Calculated properties

formula	space group	case	method	remark	result	measured
cubic tungsten disilicide	No. 225	-	TPSS	-	DOS near E$_{F}$ (about ±0.2 eV) 0.829 states/eV per atom	-
Hg3NF3	Pm-3m	-	DFT (PBE)	-	DOS near E$_{F}$ (about ±0.2 eV) 0.106 states/eV per atom	-
Ni3Al2	P4/mmm	-	DFT (r2SCAN)	-	DOS near E$_{F}$ (about ±0.2 eV) 0.579 states/eV per atom; DOS spin polarization near E$_{F}$ -18.99 %; largest atomic spin magnetic moment 0.465 μ_B	-
bcc iron	-	+1.5% equibiaxial strain in (111)	WC	-	DOS near E$_{F}$ (about ±0.2 eV) 0.941 states/eV per atom; mean carrier speed at the Fermi energy 4.164 10⁵ m/s; DOS spin polarization near E$_{F}$ 44.55 %; largest atomic spin magnetic moment 2.115 μ_B	unstrained Fe (α, Im-3m): ordered moment 2.175 μB (for Fe, 300 K, spin moment)
monoclinic MoSn$_{2}$S$_{6}$ (molybdenum tin sulfide)	No. 12	under uniaxial strain of +2% in the [100] direction, other dimensions fixed	optB88-vdW	-	DOS near E$_{F}$ (about ±0.2 eV) 0.465 states/eV per atom; DOS spin polarization near E$_{F}$ 34.95 %; largest atomic spin magnetic moment 0.465 μ_B	-
orthorhombic PtCoSi$_{2}$ (platinum cobalt silicide)	No. 26	-	DFT (r2SCAN)	-	DOS near E$_{F}$ (about ±0.2 eV) 0.206 states/eV per atom	-
Ge4SiC3	P3m1	at 1.5 GPa	AM05	-	DOS near E$_{F}$ (about ±0.2 eV) 0.304 states/eV per atom	-
tetragonal Ti-Co-Al compound Ti$_{2}$Co$_{3}$Al$_{3}$	No. 115	-0.75% equibiaxial strain in (001)	DFT (PBE)	-	DOS near E$_{F}$ (about ±0.2 eV) 0.992 states/eV per atom; energy relative to the unstrained structure 1.079 meV/atom; average of the two in-plane principal stresses (tension taken as positive) -1.575 GPa	-
cubic Ca-In compound Ca$_{3}$In	No. 225	-	DFT-LDA	-	DOS near E$_{F}$ (about ±0.2 eV) 0.712 states/eV per atom; mean carrier speed at the Fermi energy 4.061 10⁵ m/s	-
cubic Sr$_{2}$TiFeO$_{6}$ (strontium titanium iron oxide)	No. 225	+3% uniaxial deformation along [110]	SCAN	doubtful: the run may have ended in a false, metastable or unconverged electronic or spin state	DOS near E$_{F}$ (about ±0.2 eV) 0.293 states/eV per atom; DOS spin polarization near E$_{F}$ -16.75 %; largest atomic spin magnetic moment 2.376 μ_B	-
In3PNSb	Imm2	-	DFT-LDA	-	DOS near E$_{F}$ (about ±0.2 eV) 0.255 states/eV per atom	-
orthorhombic Ru-Co compound RuCo$_{5}$	No. 38	-3% equibiaxial strain in (100)	DFT (PBE)	-	DOS near E$_{F}$ (about ±0.2 eV) 1.166 states/eV per atom; DOS spin polarization near E$_{F}$ -11.99 %; largest atomic spin magnetic moment 1.627 μ_B	-
ZrTaWSi6	P2	+1.5% uniaxial strain along [010], other dimensions held	DFT (PBE)	-	DOS near E$_{F}$ (about ±0.2 eV) 0.310 states/eV per atom	-
cubic Lu-In compound LuIn$_{3}$	No. 221	-	DFT (r2SCAN)	-	DOS near E$_{F}$ (about ±0.2 eV) 0.403 states/eV per atom	-
orthorhombic SnTiAs$_{2}$S$_{2}$	No. 44	-	r2SCAN+rVV10	-	DOS near E$_{F}$ (about ±0.2 eV) 0.511 states/eV per atom	-
cubic niobium phosphide	No. 225	-	WC	-	DOS near E$_{F}$ (about ±0.2 eV) 0.755 states/eV per atom	-
cubic potassium hexachlorotantalate(IV)	No. 225	under 2 GPa pressure	DFT (PBE)	-	DOS near E$_{F}$ (about ±0.2 eV) 0.704 states/eV per atom	-
tetragonal CrZr$_{4}$C$_{2}$N$_{3}$	No. 139	at the lattice parameters of Zr$_{4}$TiC$_{2}$N$_{3}$	DFT (PBEsol)	doubtful: two programs disagree under PBEsol	DOS near E$_{F}$ (about ±0.2 eV) 0.295 states/eV per atom; largest atomic spin magnetic moment 2.593 μ_B	-
Ge2InSbTe5	P3m1	+1% uniaxial strain along [11-20], other dimensions held	rev-vdW-DF2	-	DOS near E$_{F}$ (about ±0.2 eV) 0.332 states/eV per atom; energy relative to the unstrained structure 0.497 meV/atom; σ (uniaxial, tension positive) 0.600 GPa	-
CaPd2P2	I4/mmm	+1% biaxial strain in the (001) plane	DFT (PBEsol)	-	DOS near E$_{F}$ (about ±0.2 eV) 0.353 states/eV per atom; energy relative to the unstrained structure 1.616 meV/atom; average of the two in-plane principal stresses (tension taken as positive) 1.568 GPa	-
orthorhombic MnTaC$_{2}$ (manganese tantalum carbide)	No. 38	at the lattice parameters of MnVC$_{2}$	DFT (r2SCAN)	-	DOS near E$_{F}$ (about ±0.2 eV) 0.311 states/eV per atom; mean carrier speed at the Fermi energy 5.058 10⁵ m/s; DOS spin polarization near E$_{F}$ -16.78 %; largest atomic spin magnetic moment 0.930 μ_B	-
FeCo2Ni	P-6m2	-	DFT (PBEsol)	-	DOS near E$_{F}$ (about ±0.2 eV) 1.166 states/eV per atom; mean carrier speed at the Fermi energy 2.468 10⁵ m/s; DOS spin polarization near E$_{F}$ -52.01 %; largest atomic spin magnetic moment 2.137 μ_B; ħω_p (directional average) 5.452 eV; intraband plasma frequency ω$_{p}$ (E ∥ ab) 5.658 eV	-
tetragonal YFe$_{2}$B$_{2}$ (yttrium iron boride)	No. 139	-4.5% equibiaxial strain in (100)	DFT (r2SCAN)	-	DOS near E$_{F}$ (about ±0.2 eV) 0.540 states/eV per atom; DOS spin polarization near E$_{F}$ -49.32 %; largest atomic spin magnetic moment 1.087 μ_B	-
orthorhombic Mg$_{6}$GaSb (magnesium gallium antimonide)	No. 25	-	DFT (PBEsol)	-	DOS near E$_{F}$ (about ±0.2 eV) 0.415 states/eV per atom	-
hexagonal WTaTe$_{4}$ (tungsten tantalum telluride)	No. 187	+3% (0001) biaxial strain, out-of-plane dimension fixed	DFT (PBEsol)	-	DOS near E$_{F}$ (about ±0.2 eV) 0.511 states/eV per atom	-
orthorhombic CoCuGaSb (cobalt copper gallium antimonide)	No. 26	+2% (001) biaxial strain, out-of-plane dimension fixed	DFT (PBEsol)	-	DOS near E$_{F}$ (about ±0.2 eV) 0.367 states/eV per atom; energy relative to the unstrained structure 8.309 meV/atom; average of the two in-plane principal stresses (tension taken as positive) 4.157 GPa	-
NbMoTe$_{4}$ (niobium molybdenum telluride)	-	2D slab, +1% in-plane biaxial strain	DFT (PBEsol)	-	DOS near E$_{F}$ (about ±0.2 eV) 0.748 states/eV per atom; energy relative to the unstrained structure 1.734 meV/atom; mean normal membrane stress (tension positive) 0.921 N/m	-
CoNiGeSi	Pmmm	at 9 GPa	DFT-LDA	-	DOS near E$_{F}$ (about ±0.2 eV) 0.545 states/eV per atom; mean carrier speed at the Fermi energy 4.785 10⁵ m/s	-
Ti2Ga	P63/mmc	+2% uniaxial strain along [11-20]	TPSS	-	DOS near E$_{F}$ (about ±0.2 eV) 1.193 states/eV per atom	-
trigonal W$_{2}$SnS$_{6}$ (tungsten tin sulfide)	No. 156	[1-100]–[11-20] shear strain: +2.25%	DFT-LDA	-	DOS near E$_{F}$ (about ±0.2 eV) 0.151 states/eV per atom; energy relative to the unstrained structure 1.998 meV/atom; shear stress component 1.577 GPa	-
TeO2Se	P4/mmm	on the lattice of WO2Se	PBEsol+U	-	DOS near E$_{F}$ (about ±0.2 eV) 0.679 states/eV per atom; mean carrier speed at the Fermi energy 3.247 10⁵ m/s	-
trigonal GaInNSb	No. 156	-	DFT (PBEsol)	-	DOS near E$_{F}$ (about ±0.2 eV) 0.257 states/eV per atom	-